Simulation summary

Co at the (11-22)[1-100] symmetric tilt grain boundary in hcp Ru (substituting for Ru, 4.23 solute atoms per nm²) was studied in PBEsol (remark: the functionals differ on the solute's moment), where its Co solute magnetic moment equals 0.00 Bohr magnetons.
Within optB88-vdW//rev-vdW-DF2, a (100) slab of Mo<sub>3</sub>Si [No. 223] (outer planes as cut: Mo2Si/Mo/Mo2Si/Mo at depths of 0.0/1.2/2.4/3.7 Å) (remark: not checked against measurements) is found to have an electron work function of 4.85 eV.
Within ωB97M-V with measured sublimation enthalpies and rev-vdW-DF2's formation energy of the solid, the reaction 2 Ru(dmbd)(CO)3(g) + 9 SiH2Cl2(g) → Ru2Si3(s) + 6 SiHCl3(g) + 4 CH3CCH(g) + 6 CO(g) + 8 H2(g) (dmbd: 2,3-dimethylbutadiene) (remark: this method missed its lab check) is found to have a change in enthalpy on reaction, ΔH, at 298 K of 5.96 eV.
Within HSE06+rVV10 on r²SCAN+rVV10 geometries, one Cu atom on free-standing monolayer 1H-MoS2 with a 21.8° tilt boundary of pentagons and heptagons, with S-S bonds (remark: the same calculation in r2SCAN+rVV10 missed its lab check) is found to have an E<sub>b</sub> at the lowest-energy site, relative to the free atom (positive = bound) of 3.09 eV, an E<sub>TS</sub> − E<sub>free</sub> atom for penetration through the sheet of -2.78 eV, an energy at the most stable site relative to an adatom on the pristine sheet of -1.71 eV and a transition-state energy for passing through the sheet, relative to an adatom on the pristine sheet of -1.40 eV.
Within r2SCAN, P at the Σ13 (510)[001] symmetric tilt grain boundary in bcc Mo (one solute atom per 0.76 nm²) (remark: only its sign was checked against measurements) is found to have a Rice-Wang embrittlement energy per solute atom, signed negative for embrittlers and positive for cohesion enhancers, solute at its lowest-energy site on either fracture surface of -0.98 eV and a change in ideal work of separation per area, solute in its most stable free-surface site on either side of -0.21 J m-2.
Within HSE06, the Fe interstitial (Fe<sub>i</sub>) in InAs (remark: this charge state isn't settled) is found to have a d<sub>NN</sub>(Fe–As) at q = +2 of 2.57 Å.
a C adatom on bare TiC(100) was studied in r²SCAN+rVV10 (remark: this method missed its lab check on barriers), where its ΔE<sub>hop</sub>, easy direction equals 1.333 eV.
Ru_Mo–V_S complex in free-standing monolayer 2H-MoS<sub>2</sub> was studied in r²SCAN+rVV10 (remark: not checked against measurements), where its formation energy when neutral (from hcp Ru, bcc Mo and α-S) equals 4.35 eV.
A free-standing wire, 0.49 nm across and running along [110], of TiN [No. 225] (6 atoms per unit cell, composition Ti<sub>3</sub>N<sub>3</sub>) was studied in PBEsol on rescaled r²SCAN geometries, where its DOS at E<sub>F</sub> equals 0.507 states/(eV atom).
Within rev-vdW-DF2, Ge in place of one Al atom in the top plane of the Al(111) surface (remark: this method missed its lab check on pure metals) is found to have an E<sub>f</sub>(Ge_Al) with respect to solid Ge and Al of 0.10 eV and an E<sub>segr</sub> from a like site at 4.7 Å depth to this site (negative if exothermic) of -0.30 eV.
Bis(tert-butylimido)bis(dimethylamido)molybdenum adsorbed on a-SiO<sub>2</sub> slab with 4.1 surface OH per nm² (1.45 nm² surface unit cell) was studied in transition-state theory on ωB97M-V//r²SCAN+rVV10 (remark: not checked against measurements; one patch of a glass that a learned potential made; the slab has a lower form), where its Arrhenius parameter E<sub>a</sub> of molecular desorption at 250 °C equals 1.21 eV, its log10 k<sub>des</sub> (k<sub>des</sub> in s⁻¹) for desorption of the intact molecule at 150 °C equals 6.7, its log10 k<sub>des</sub> (k<sub>des</sub> in s⁻¹) for desorption of the intact molecule at 250 °C equals 9.5, its log10 k<sub>des</sub> (k<sub>des</sub> in s⁻¹) for desorption of the intact molecule at 350 °C equals 11.4 and its log10 k<sub>des</sub> (k<sub>des</sub> in s⁻¹) for desorption of the intact molecule at 450 °C equals 12.7.
The reaction H* + H* → H2(g) (recombinative desorption) at the two atoms of the upper terrace's last dimer (Si-H and Ge-H) on otherwise clean Si(001)-(2×1) with rebonded SB step edges (surface cell area 4.73 nm²) was studied in HSE06-D3(BJ)//r²SCAN+rVV10 (remark: not checked against measurements; its electronic state is in doubt; other bonds change too; the steps were kept buckled, though a level form with spins is lower in some methods), where its reaction energy to the separated products equals 1.59 eV.
An In atom (bonded to 6 O at 2.08 to 2.63 Å) in a-In–Ga–Zn–O with cation ratio In:Ga:Zn = 2:1:2 (defect-free, melt-quenched sample 2) was studied in r2SCAN (remark: such values missed their lab check, which had only other elements; a learned potential made the glass), where its QCC C_Q for In-115 equals -130 MHz and its η<sub>Q</sub> equals 0.64.
bond scission in Ta(CH<sub>3</sub>O)<sub>2</sub>(NH<sub>3</sub>)* to give Ta(CH<sub>3</sub>O)(NH<sub>3</sub>)* and CH<sub>3</sub>O* on the N-terminated ε-TaN(10-11) slab was studied in rev-vdW-DF2 (remark: this method puts whole depositions too far uphill), where its energy of reaction with all species adsorbed separately equals -0.22 eV.
Within RPBE-D3//r²SCAN+rVV10, SiH(NMe2)3 adsorbed on hydroxylated anatase TiO2(001), with 4.7 terminal OH per nm² (coverage 0.78 per nm², reacted: its Si on 1 O, rearranged, and in the adsorbate 1 Si-H bond opened and 1 N-H bond formed, and in the surface 1 O-H bond opened and 1 O-H bond formed) (remark: not checked against measurements; electrons probably enter the slab's conduction band, so it's sensitive to the cell and method; the real surface's reconstruction is left out; other products may be lower) is found to have an adsorption energy with surface reaction, referenced to the gas-phase molecule (exothermic negative) of -1.31 eV.
W(CO)<sub>6</sub> adsorbed on Cl-terminated Ge(100)-(2×1) with one Cl per dimer atom (not dissociated, surface concentration 0.78E14 cm-2) was studied in r²SCAN+rVV10 (remark: not checked against measurements), where its binding energy to the surface (negative if bound) equals -0.50 eV.
Randomly distributed substitutional P on Si sites in TiSi<sub>2</sub> [No. 70] (c = 2.9/100 per lattice site, or 4% relative to Si sites only) was studied in r²SCAN on PBEsol geometries, where its estimated relative weight of Ti states in the Fermi-level PDOS equals 82 %, its estimated relative weight of Si states in the Fermi-level PDOS equals 17 % and its estimated relative weight of P states in the Fermi-level PDOS equals 1 %.
Within LAK on r²SCAN geometries, an O atom (bonded to 1 In, 1 Ga and 1 Zn at 1.85 to 2.15 Å) in a-In–Ga–Zn–O with cation ratio In:Ga:Zn = 4:2:3 (defect-free, melt-quenched sample 6) (remark: such values missed their lab check; a learned potential made the glass) is found to have a C_Q(¹⁷O) of 3.49 MHz.
An N atom (in H8NSi3; bonded to 3 Si) of reacted trisilylamine (split into H8NSi3 (on Si) and H (on Si)) on clean Si(100)-p(2×2) with buckled dimers (surface concentration Γ = 0.85 nm⁻²) was studied in r²SCAN on r²SCAN+rVV10 geometries (remark: other products may be lower), where its Bader effective charge of nitrogen in the ground state equals -2.31 e, its Bader charge on N in the core-hole state, including the charge of the hole equals -1.74 e and its adsorbate's uptake of Bader electrons in response to core ionisation (overstates the charge transfer) equals 0.48.
Within harmonic transition-state theory on optB88-vdW//rev-vdW-DF2, the reaction SiI3CH2CHCH2* → SiI2CH2CHCH2* + I* on Si-terminated MnP-type RhSi(011) (axes b < a < c) (remark: the same calculation in rev-vdW-DF2 missed its lab check on barriers) is found to have a base-10 logarithm of the forward reaction rate constant in s⁻¹ at 200 °C of 3.3, a base-10 logarithm of the forward reaction rate constant in s⁻¹ at 300 °C of 4.9, a base-10 logarithm of the forward reaction rate constant in s⁻¹ at 400 °C of 6.1, a log₁₀(k_−1/s⁻¹), reverse step, per site with θ = 1 for each reacting adsorbate, T = 300 °C of -8.0 and a reactive sticking coefficient at 300 °C (log10) of -1.5.
the gas-phase dissociative ionization e⁻ + IrCp(cod) → Ir(cod) + Cp⁺ + 2 e⁻ (cod: 1,5-cyclooctadiene) was studied in r²SCAN-D4//ωB97X-D3(BJ) (remark: not checked against measurements), where its thermochemical onset at 0 K equals 12.97 eV.
Cu4 adsorbed on the fluorinated α-Al<sub>2</sub>O<sub>3</sub>(0001) surface with 15.3 bridging F atoms per nm² (minimum-energy piled-up or vertical arrangement) was studied in r²SCAN+rVV10, where its shortest intracluster Cu–Cu distance equals 2.23 Å, its shortest distance to a surface F atom equals 2.19 Å, its net Bader charge of the cluster equals 0.06 e, its net Hirshfeld spin moment of the cluster equals 0.0 Bohr magnetons and its cluster–substrate binding energy excluding the relaxation of the detached cluster (positive = bound) equals 0.54 eV.
Within ωB97X-D3(BJ), gaseous GeCl(OH)3⁺ (doublet, cation of: chlorotrihydroxygermane) is found to have a ZPVE of 1.162 eV, a harmonic frequency of the softest vibrational mode of 124 cm-1 and a maximum harmonic vibrational wavenumber of 3833 cm-1.
the reaction Ni(CH3NC(CH2)NCH3)(Me-amd)* → Ni(Me-amd)* + CH3NC(CH2)NCH3* on Si-terminated NiSi2(111) (Me-amd: N,N'-dimethylacetamidinate) was studied in RPBE//rev-vdW-DF2, where its transition-state energy relative to the adsorbed reactant equals 0.17 eV.